DFT results

1. amorphous mixed oxide of indium, gallium and zinc in the atomic proportions 4:1:1, O atom (bonded to 2 In and 1 Ga; 1.80 Å from the defect) at an O vacancy holding one H (charge -1; as H on metal; the missing O was bonded to 2 In and 2 Ga; nearest metals Ga at 1.8 Å, Ga at 2.2 Å, In at 2.3 Å, In at 2.3 Å and Ga at 3.4 Å): HSE06 on r²SCAN geometries (remark: such values missed their lab check; a learned potential made the glass; the structure isn't a minimum in HSE06; it may ionize in a larger cell; metals trap two of the electrons, and in HSE06 such forms are almost never as stable as charge +1) C_Q(¹⁷O) 6.42 MHz